First-principles data

Calculations on an In atom (with a share of the trapped electrons; neighbours O at 2.12, 2.14, 2.16 and 2.42 Å; nearest metal Ga at 2.80 Å; 2.63 Å from the defect) at interstitial H (charge -1; as a hydroxyl; nearest metals Zn at 2.4 Å, Zn at 2.5 Å, In at 2.6 Å, Ga at 2.9 Å and Ga at 3.3 Å) in amorphous In-Ga-Zn oxide (In:Ga:Zn = 2:3:1) with r2SCAN ΔSCF (remark: not checked against measurements; a learned potential made the glass; metals trap two of the electrons, and in HSE06 such forms are almost never as stable as charge +1; includes a lasting rearrangement of the glass; without the cell's charged background, about 0.2 eV higher per unit of positive charge) yield a core-level In 3d binding-energy shift (relative to its element's mean in the defect-free film) of -0.20 eV.

Calculations on an In atom (with a share of the trapped electrons; neighbours O at 2.08, 2.09, 2.14 and 2.14 Å; H at 1.98 Å; nearest metal Zn at 3.11 Å; 1.98 Å from the defect) at an O vacancy with one H 3.3 Å away (charge -1; as H on metal; the missing O was bonded to 3 In and 1 Zn; the metals nearest to the vacant site are In at 1.7 Å, In at 2.1 Å, In at 2.5 Å, In at 2.7 Å and Zn at 3.7 Å) in amorphous In-Ga-Zn oxide (In:Ga:Zn = 3:1:2) with LAK ΔSCF on r2SCAN geometries (remark: not checked against measurements; a learned potential made the glass; it may ionize in a larger cell; metals trap two of the electrons, and in HSE06 such forms are almost never as stable as charge +1; without the cell's charged background, about 0.2 eV higher per unit of positive charge) yield a core-level In 3d binding-energy shift (relative to its element's mean in the defect-free film) of -0.46 eV.

Calculations on an In atom (neighbours O at 2.11, 2.11, 2.17 and 2.22 Å; H at 1.77 Å; nearest metal Zn at 3.18 Å; 1.77 Å from the defect) at an O vacancy holding one H (charge -1; as H on metal; the missing O was bonded to 3 In; nearest metals In at 1.9 Å, In at 2.0 Å, In at 3.4 Å, In at 3.5 Å and Zn at 3.5 Å) in amorphous ternary oxide containing indium and zinc in a mole ratio of 5 to 1 with HSE06 ΔSCF on r2SCAN geometries (remark: not checked against measurements; a learned potential made the glass; it may ionize in a larger cell; metals trap two of the electrons, and in HSE06 such forms are almost never as stable as charge +1; without the cell's charged background, about 0.2 eV higher per unit of positive charge) yield a core-level In 3d binding-energy shift (relative to its element's mean in the defect-free film) of 0.15 eV.

With HSE06 ΔSCF on r2SCAN geometries, we obtain for an In atom (neighbours O at 2.08, 2.13, 2.32, 2.37 and 2.49 Å; H at 1.77 Å; nearest metal In at 3.27 Å; 1.77 Å from the defect) at an O vacancy with one H 2.6 Å away (charge -1; as H on metal; the missing O was bonded to 3 In; the metals nearest to the vacant site are In at 1.7 Å, In at 1.8 Å, In at 2.3 Å, In at 3.1 Å and Ga at 3.4 Å) in non-crystalline In–Ga–Zn oxide with [In]:[Ga]:[Zn] = 2:1:1 (remark: not checked against measurements; a learned potential made the glass; it may ionize in a larger cell; metals trap two of the electrons, and in HSE06 such forms are almost never as stable as charge +1; without the cell's charged background, about 0.2 eV higher per unit of positive charge) a core-level In 3d binding-energy shift (relative to its element's mean in the defect-free film) of -0.21 eV.

Calculations on an In atom (neighbours O at 2.12, 2.17, 2.20, 2.21 and 2.27 Å; H at 1.87 Å; nearest metal Zn at 2.92 Å; 1.87 Å from the defect) at interstitial H (charge -1; as H on metal; nearest metals In at 1.9 Å, In at 2.1 Å, Zn at 2.7 Å, Zn at 2.9 Å and In at 3.1 Å) in non-crystalline In–Ga–Zn oxide with [In]:[Ga]:[Zn] = 5:1:6 with HSE06 ΔSCF on r2SCAN geometries (remark: not checked against measurements; a learned potential made the glass; usually not the lowest form at this charge; without the cell's charged background, about 0.2 eV higher per unit of positive charge) yield a core-level In 3d binding-energy shift (relative to its element's mean in the defect-free film) of -0.19 eV.

With HSE06 ΔSCF on r2SCAN geometries, we obtain for an In atom (neighbours O at 2.12, 2.17, 2.19, 2.21 and 2.40 Å; H at 1.91 Å; nearest metal In at 3.12 Å; 1.91 Å from the defect) at an O vacancy holding two H (charge 0; as two H on metals; the missing O was bonded to 3 In and 1 Zn; nearest metals In at 2.1 Å, In at 2.1 Å, Zn at 2.3 Å, In at 2.5 Å and Zn at 2.9 Å) in amorphous In-Ga-Zn oxide (In:Ga:Zn = 3:1:1) (remark: not checked against measurements; a learned potential made the glass) a core-level In 3d binding-energy shift (relative to its element's mean in the defect-free film) of -0.01 eV.

Calculations on an In atom (bonded to 5 O at 2.06 to 2.22 Å and 1 Cl at 2.45 Å; bonded to the added Cl; 4.0 Å into the bixbyite In2O3 from the interface) at an O vacancy with added Cl (charge +1; 2.5 Å into the bixbyite In2O3 from the interface) in a stack of amorphous Al2O3 on bixbyite In2O3(001) with HSE06 ΔSCF (remark: atoms' shifts narrowly missed their lab check; one small model of the interface; includes a wider rearrangement of the stack) yield a core-level In 3d binding-energy shift (relative to the same atom without the defect) of 0.51 eV.

With HSE06 ΔSCF on r2SCAN geometries, we obtain for an In atom (neighbours O at 2.10, 2.12, 2.13 and 2.23 Å; H at 1.84 Å; nearest metal In at 3.14 Å; 1.84 Å from the defect) at interstitial H (charge -1; as H on metal; nearest metals In at 1.8 Å, In at 2.0 Å, In at 3.1 Å, In at 3.2 Å and In at 3.2 Å) in amorphous In<sub>2</sub>O<sub>3</sub> (remark: not checked against measurements; a learned potential made the glass; usually not the lowest form at this charge; without the cell's charged background, about 0.2 eV higher per unit of positive charge) a core-level In 3d binding-energy shift (relative to its element's mean in the defect-free film) of -0.29 eV.

With r2SCAN ΔSCF, we obtain for a random atom in amorphous ternary oxide containing indium and gallium in a mole ratio of 1 to 5 (defect-free) (remark: not checked against measurements; a learned potential made the glass) a core-level In 3d binding-energy shift (relative to its element's mean in the defect-free film, mean over 16 sites) of -0.01 eV, a core-level In 3d binding-energy shift (relative to its element's mean in the defect-free film, lowest of 16 sites) of -0.51 eV, a core-level In 3d binding-energy shift (relative to its element's mean in the defect-free film, highest of 16 sites) of 0.38 eV, a scatter (1σ) of the core-level In 3d binding-energy shift (over 16 sites) of 0.25 eV, a core-level In 3d binding-energy shift (relative to its element's mean in the defect-free film, mean over the 5 sites where it's bonded to 5 O) of 0.12 eV and a core-level In 3d binding-energy shift (relative to its element's mean in the defect-free film, mean over the 11 sites where it's bonded to 6 O) of -0.07 eV.

Calculations on a defect pair of a magnesium atom occupying a hafnium lattice site and an indium atom occupying a hafnium lattice site in m-hafnium dioxide (charge -1, atom: In with 6 O at 2.09 to 2.32 Å, part of the defect) with PBEsol ΔSCF on r2SCAN geometries (remark: such values missed their lab check, which had only other elements) yield a core-level In 3d binding-energy shift (relative to In on Hf's site at charge -1) of 0.27 eV.

With LAK ΔSCF on r2SCAN geometries, we obtain for an In atom (with a share of the trapped electrons; neighbours O at 2.12, 2.14, 2.21, 2.21 and 2.38 Å; nearest metal In at 2.81 Å; 4.39 Å from the defect) at interstitial H (charge -1; as a hydroxyl; nearest metals In at 2.4 Å, In at 2.5 Å, In at 2.6 Å, Zn at 2.6 Å and In at 2.9 Å) in amorphous ternary oxide containing indium and zinc in a mole ratio of 2 to 1 (remark: not checked against measurements; a learned potential made the glass; the structure isn't a minimum in HSE06; it may ionize in a larger cell; metals trap two of the electrons, and in HSE06 such forms are almost never as stable as charge +1; includes a lasting rearrangement of the glass; without the cell's charged background, about 0.2 eV higher per unit of positive charge) a core-level In 3d binding-energy shift (relative to its element's mean in the defect-free film) of -0.67 eV.

Calculations on an In atom (with a share of the trapped electrons; neighbours O at 2.05, 2.19 and 2.27 Å; nearest metal In at 2.91 Å; 1.8 Å from the defect) at an O vacancy with one H 2.5 Å away (charge -1; as H on metal; the missing O was bonded to 2 In, 1 Ga and 1 Zn; the metals nearest to the vacant site are In at 1.8 Å, In at 1.9 Å, Ga at 2.3 Å, Zn at 2.5 Å and Zn at 3.7 Å) in amorphous In-Ga-Zn oxide (In:Ga:Zn = 1:3:2) with HSE06 ΔSCF on r2SCAN geometries (remark: not checked against measurements; a learned potential made the glass; metals trap two of the electrons, and in HSE06 such forms are almost never as stable as charge +1; without the cell's charged background, about 0.2 eV higher per unit of positive charge) yield a core-level In 3d binding-energy shift (relative to its element's mean in the defect-free film) of -0.51 eV.

With r2SCAN ΔSCF, we obtain for an In atom (with a share of the trapped electrons; neighbours O at 2.08, 2.13, 2.13 and 2.32 Å; H at 2.36 Å; nearest metal Ga at 2.78 Å; 2.23 Å from the defect) at an O vacancy with one H 2.2 Å away (charge -1; as H on metal; the missing O was bonded to 3 In and 1 Ga; the metals nearest to the vacant site are Ga at 1.6 Å, In at 2.2 Å, In at 2.5 Å, In at 2.5 Å and Ga at 3.4 Å) in non-crystalline In–Ga–Zn oxide with [In]:[Ga]:[Zn] = 2:1:2 (remark: not checked against measurements; a learned potential made the glass; it may ionize in a larger cell; metals trap two of the electrons, and in HSE06 such forms are almost never as stable as charge +1; without the cell's charged background, about 0.2 eV higher per unit of positive charge) a core-level In 3d binding-energy shift (relative to its element's mean in the defect-free film) of -0.16 eV.

Calculations on an In atom (neighbours O at 2.05, 2.17, 2.19, 2.27 and 2.29 Å; nearest metal Zn at 2.96 Å; 3.04 Å from the defect) at interstitial H (charge +1; as a hydroxyl; nearest metals Zn at 2.3 Å, Zn at 2.5 Å, In at 2.8 Å, In at 2.8 Å and In at 3.0 Å) in amorphous In-Zn oxide (In:Zn = 1:3) with LAK ΔSCF on r2SCAN geometries (remark: not checked against measurements; a learned potential made the glass; includes a lasting rearrangement of the glass; without the cell's charged background, about 0.2 eV higher per unit of positive charge) yield a core-level In 3d binding-energy shift (relative to its element's mean in the defect-free film) of 0.32 eV.

With HSE06 ΔSCF on r2SCAN geometries, we obtain for an In atom (with a share of the trapped electrons; neighbours O at 2.13, 2.19 and 2.28 Å; nearest metal Ga at 3.42 Å; 2.4 Å from the defect) at interstitial H (charge -1; as a hydroxyl; nearest metals In at 2.4 Å, Ga at 2.4 Å, Ga at 2.5 Å, Ga at 2.8 Å and Ga at 3.1 Å) in amorphous In-Ga oxide (In:Ga = 1:1) (remark: not checked against measurements; a learned potential made the glass; it may ionize in a larger cell; metals trap two of the electrons, and in HSE06 such forms are almost never as stable as charge +1; without the cell's charged background, about 0.2 eV higher per unit of positive charge) a core-level In 3d binding-energy shift (relative to its element's mean in the defect-free film) of -1.12 eV.

Calculations on Cd on In's site next to P on In's site in zinc-blende InP (space group F-43m) (charge +1, atom: In with 4 P at 2.54 to 2.66 Å, 4.1 Å from the defect) with PBEsol ΔSCF on r2SCAN geometries (remark: such values missed their lab check, which had only other elements; one k-point can split like atoms by about 0.3 eV) yield a core-level In 3d binding-energy shift (relative to the perfect crystal) of 0.35 eV.

With HSE06 ΔSCF on r2SCAN geometries, we obtain for C on Ge's site next to In on Ge's site in diamond-cubic Ge (space group Fd-3m) (at the measured lattice, charge -1, atom: In with 1 C at 2.27 Å and 3 Ge at 2.60 to 2.61 Å, part of the defect) (remark: such values missed their lab check, which had only other elements; one k-point can split like atoms by about 0.3 eV) a core-level In 3d binding-energy shift (relative to In on Ge's site at charge -1) of 0.27 eV.

With r2SCAN ΔSCF, we obtain for an In atom (with a share of the trapped electrons; neighbours O at 2.07, 2.20, 2.23, 2.35 and 2.40 Å; nearest metal Zn at 3.02 Å; 1.93 Å from the defect) at an O vacancy (charge 0; the missing O was bonded to 2 In, 1 Ga and 1 Zn; nearest metals Ga at 1.6 Å, In at 1.9 Å, Zn at 2.3 Å, In at 2.7 Å and Ga at 3.0 Å) in non-crystalline In–Ga–Zn oxide with [In]:[Ga]:[Zn] = 1:1:2 (remark: not checked against measurements; a learned potential made the glass; includes a lasting rearrangement of the glass) a core-level In 3d binding-energy shift (relative to its element's mean in the defect-free film) of -0.31 eV.

With r2SCAN ΔSCF, we obtain for an In atom (with a share of the trapped electrons; neighbours O at 2.13, 2.14 and 2.15 Å; nearest metal Zn at 2.50 Å; 3.14 Å from the defect) at interstitial H (charge -1; as a hydroxyl; nearest metals Zn at 2.5 Å, Zn at 2.6 Å, Zn at 2.6 Å, Zn at 2.7 Å and In at 2.7 Å) in amorphous ternary oxide containing indium and zinc in a mole ratio of 1 to 5 (remark: not checked against measurements; a learned potential made the glass; it may ionize in a larger cell; metals trap two of the electrons, and in HSE06 such forms are almost never as stable as charge +1; includes a lasting rearrangement of the glass; without the cell's charged background, about 0.2 eV higher per unit of positive charge) a core-level In 3d binding-energy shift (relative to its element's mean in the defect-free film) of -0.43 eV.

Calculations on an In atom (with a share of the trapped electrons; neighbours O at 2.15, 2.22 and 2.33 Å; nearest metal Zn at 3.01 Å; 2.03 Å from the defect) at an O vacancy with one H 4.0 Å away (charge -1; as H on metal; the missing O was bonded to 2 In and 1 Ga; the metals nearest to the vacant site are Zn at 1.7 Å, In at 2.0 Å, In at 2.5 Å, Zn at 3.0 Å and Ga at 3.5 Å) in a-InGaZnO<sub>4</sub> model prepared by cooling at 270 K/ps with r2SCAN ΔSCF (remark: not checked against measurements; a learned potential made the glass; it may ionize in a larger cell; metals trap two of the electrons, and in HSE06 such forms are almost never as stable as charge +1; without the cell's charged background, about 0.2 eV higher per unit of positive charge) yield a core-level In 3d binding-energy shift (relative to its element's mean in the defect-free film) of -0.99 eV.

With HSE06 ΔSCF on r2SCAN geometries, we obtain for an In atom (with a share of the trapped electrons; neighbours O at 2.19, 2.23, 2.27 and 2.29 Å; nearest metal In at 3.10 Å; 3.23 Å from the defect) at interstitial H (charge -1; as a hydroxyl; nearest metals In at 2.7 Å, In at 2.8 Å, Zn at 2.9 Å, In at 3.2 Å and In at 3.3 Å) in non-crystalline In–Ga–Zn oxide with [In]:[Ga]:[Zn] = 10:1:1 (remark: not checked against measurements; a learned potential made the glass; it may ionize in a larger cell; metals trap two of the electrons, and in HSE06 such forms are almost never as stable as charge +1; without the cell's charged background, about 0.2 eV higher per unit of positive charge) a core-level In 3d binding-energy shift (relative to its element's mean in the defect-free film) of -0.46 eV.

Calculations on an In atom (neighbours O at 2.14, 2.17, 2.17, 2.22 and 2.38 Å; H at 1.89 Å; nearest metal Ga at 3.13 Å; 1.89 Å from the defect) at interstitial H (charge -1; as H on metal; nearest metals In at 1.9 Å, In at 2.3 Å, Ga at 3.0 Å, Ga at 3.1 Å and In at 3.2 Å) in amorphous ternary oxide containing indium and gallium in a mole ratio of 2 to 1 with LAK ΔSCF on r2SCAN geometries (remark: not checked against measurements; a learned potential made the glass; usually not the lowest form at this charge; without the cell's charged background, about 0.2 eV higher per unit of positive charge) yield a core-level In 3d binding-energy shift (relative to its element's mean in the defect-free film) of -0.49 eV.

With LAK ΔSCF on r2SCAN geometries, we obtain for an In atom (neighbours O at 2.08, 2.09, 2.10, 2.14 and 2.28 Å; nearest metal Zn at 3.05 Å) in amorphous ternary oxide containing indium and zinc in a mole ratio of 1 to 2 (defect-free quenched configuration #6) (remark: not checked against measurements; a learned potential made the glass) a core-level In 3d binding-energy shift (relative to its element's mean in the defect-free film) of 0.06 eV.

With HSE06 ΔSCF on r2SCAN geometries, we obtain for the metal atom (of those within 4 Å) whose 1s level changes most at an O vacancy (charge +2) in amorphous ternary oxide containing indium and gallium in a mole ratio of 3 to 1 (remark: not checked against measurements; a learned potential made the glass; without the cell's charged background, about 0.2 eV higher per unit of positive charge; some sites aren't minima in HSE06; some sites include a lasting rearrangement of the glass) a core-level In 3d binding-energy shift (relative to its element's mean in the defect-free film, lowest of 27 sites where that is In) of -0.16 eV, a core-level In 3d binding-energy shift (relative to its element's mean in the defect-free film, highest of 27 sites where that is In) of 0.84 eV, a core-level In 3d binding-energy shift (relative to its element's mean in the defect-free film, mean over the 6 sites where it's bonded to 4 O) of 0.60 eV, a core-level In 3d binding-energy shift (relative to its element's mean in the defect-free film, mean over the 16 sites where it's bonded to 5 O) of 0.37 eV and a core-level In 3d binding-energy shift (relative to its element's mean in the defect-free film, mean over the 5 sites where it's bonded to 6 O) of 0.31 eV.

Calculations on an In atom (with a share of the trapped electrons; neighbours O at 2.13, 2.23, 2.25 and 2.27 Å; nearest metal Zn at 2.78 Å; 1.54 Å from the defect) at an O vacancy with one H 2.2 Å away (charge -1; as H on metal; the missing O was bonded to 2 In and 2 Ga; the metals nearest to the vacant site are In at 1.5 Å, Zn at 1.7 Å, In at 2.3 Å, Ga at 2.8 Å and Ga at 3.7 Å) in amorphous In-Ga-Zn oxide (In:Ga:Zn = 4:2:3) with LAK ΔSCF on r2SCAN geometries (remark: not checked against measurements; a learned potential made the glass; metals trap two of the electrons, and in HSE06 such forms are almost never as stable as charge +1; without the cell's charged background, about 0.2 eV higher per unit of positive charge) yield a core-level In 3d binding-energy shift (relative to its element's mean in the defect-free film) of 0.06 eV.

Calculations on a metal with a share of the trapped electrons at an O vacancy holding one H (charge -1; with two electrons trapped on metals) in amorphous ternary oxide containing indium and gallium in a mole ratio of 1 to 2 with LAK ΔSCF on r2SCAN geometries (remark: not checked against measurements; a learned potential made the glass; without the cell's charged background, about 0.2 eV higher per unit of positive charge; some sites may ionize in a larger cell; some sites aren't minima in HSE06; some sites include a lasting rearrangement of the glass; most sites are probably less stable than at charge +1) yield a core-level In 3d binding-energy shift (relative to its element's mean in the defect-free film, mean over 28 sites where that is In) of -0.51 eV, a core-level In 3d binding-energy shift (relative to its element's mean in the defect-free film, lowest of 28 sites where that is In) of -1.06 eV, a core-level In 3d binding-energy shift (relative to its element's mean in the defect-free film, highest of 28 sites where that is In) of 0.08 eV, a core-level In 3d binding-energy shift (relative to its element's mean in the defect-free film, mean over the 5 sites where it's bonded to 3 O) of -0.56 eV, a core-level In 3d binding-energy shift (relative to its element's mean in the defect-free film, mean over the 13 sites where it's bonded to 4 O) of -0.47 eV and a core-level In 3d binding-energy shift (relative to its element's mean in the defect-free film, mean over the 6 sites where it's bonded to 5 O) of -0.53 eV.

With r2SCAN ΔSCF, we obtain for an In atom (neighbours O at 2.10, 2.14, 2.14 and 2.18 Å; H at 1.90 Å; nearest metal Ga at 3.20 Å; 1.9 Å from the defect) at interstitial H (charge -1; as H on metal; nearest metals In at 1.9 Å, In at 2.1 Å, Ga at 2.8 Å, In at 3.0 Å and Ga at 3.0 Å) in amorphous In-Ga-Zn oxide (In:Ga:Zn = 1:4:1) (remark: not checked against measurements; a learned potential made the glass; usually not the lowest form at this charge; without the cell's charged background, about 0.2 eV higher per unit of positive charge) a core-level In 3d binding-energy shift (relative to its element's mean in the defect-free film) of 0.16 eV.

Calculations on an In atom (neighbours O at 2.14, 2.18, 2.18, 2.19 and 2.25 Å; H at 1.95 Å; nearest metal Zn at 3.06 Å; 1.95 Å from the defect) at an O vacancy holding one H (charge +1; as H on metal; the missing O was bonded to 3 In and 1 Zn; nearest metals In at 2.0 Å, In at 2.1 Å, Zn at 2.5 Å, In at 2.6 Å and Zn at 3.2 Å) in non-crystalline In–Ga–Zn oxide with [In]:[Ga]:[Zn] = 2:1:3 with r2SCAN ΔSCF (remark: not checked against measurements; a learned potential made the glass; without the cell's charged background, about 0.2 eV higher per unit of positive charge) yield a core-level In 3d binding-energy shift (relative to its element's mean in the defect-free film) of 0.09 eV.

Calculations on a metal with a share of the trapped electrons at interstitial H (charge -1; with two electrons trapped on metals) in non-crystalline In–Ga–Zn oxide with [In]:[Ga]:[Zn] = 3:2:1 with HSE06 ΔSCF on r2SCAN geometries (remark: not checked against measurements; a learned potential made the glass; without the cell's charged background, about 0.2 eV higher per unit of positive charge; most sites may ionize in a larger cell; some sites include a lasting rearrangement of the glass; most sites are probably less stable than at charge +1) yield a core-level In 3d binding-energy shift (relative to its element's mean in the defect-free film, mean over 45 sites where that is In) of -0.43 eV, a core-level In 3d binding-energy shift (relative to its element's mean in the defect-free film, lowest of 45 sites where that is In) of -0.98 eV, a core-level In 3d binding-energy shift (relative to its element's mean in the defect-free film, highest of 45 sites where that is In) of 0.10 eV, a core-level In 3d binding-energy shift (relative to its element's mean in the defect-free film, mean over the 10 sites where it's bonded to 3 O) of -0.48 eV, a core-level In 3d binding-energy shift (relative to its element's mean in the defect-free film, mean over the 22 sites where it's bonded to 4 O) of -0.39 eV and a core-level In 3d binding-energy shift (relative to its element's mean in the defect-free film, mean over the 11 sites where it's bonded to 5 O) of -0.44 eV.

Calculations on a defect pair of the gallium self-interstitial and an indium atom occupying a gallium lattice site in α-gallium(III) nitride (charge +3, atom: In with 4 N at 2.09 to 2.19 Å, part of the defect) with HSE06 ΔSCF on r2SCAN geometries (remark: such values missed their lab check, which had only other elements) yield a core-level In 3d binding-energy shift (relative to In on Ga's site at charge 0) of 1.29 eV.

With r2SCAN ΔSCF on HSE06 geometries, we obtain for an In atom (bonded to 5 O at 2.04 to 2.32 Å; 3.1 Å from the defect's centre; 0.5 Å into the amorphous InGaZn4O7 from the interface) at an O vacancy (charge +2; 2.0 Å into the amorphous InGaZn4O7 from the interface) in a stack of a-HfO<sub>2</sub>-coated a-InGaZn<sub>4</sub>O<sub>7</sub> (remark: atoms' shifts narrowly missed their lab check; one small model of the interface; includes a wider rearrangement of the stack; atoms move off their sites) a core-level In 3d binding-energy shift (relative to the same atom without the defect) of 0.57 eV.

With HSE06 ΔSCF on r2SCAN geometries, we obtain for an In atom (with a share of the trapped electrons; neighbours O at 2.06, 2.18 and 2.20 Å; nearest metal In at 2.79 Å; 2.01 Å from the defect) at an O vacancy (charge 0; the missing O was bonded to 4 In; nearest metals In at 2.0 Å, In at 2.1 Å, In at 2.5 Å, In at 2.7 Å and Ga at 3.4 Å) in non-crystalline In–Ga–Zn oxide with [In]:[Ga]:[Zn] = 4:1:1 (remark: not checked against measurements; a learned potential made the glass) a core-level In 3d binding-energy shift (relative to its element's mean in the defect-free film) of -0.20 eV.